Calculated properties

PdSi (P2_13, cubic), in the unit cell of CoSi / GGA-PBEsol (remark: without LO-TO splitting) / highest phonon wavenumber at q = 0 (without LO–TO splitting): 517 cm-1
In3Ga3N4Sb2 (Cm, monoclinic), -1.5% equibiaxial strain in (100) / MACE-MPA-0 (machine-learned potential) / energy relative to the unstrained structure: 2.293 meV atom⁻¹ / mean biaxial stress (tension positive): -1.316 GPa